Formula	Symmetry	Functional	Electron effective mass m* [m₀]
In2GaAlO6	R3	PBE+D3	0.21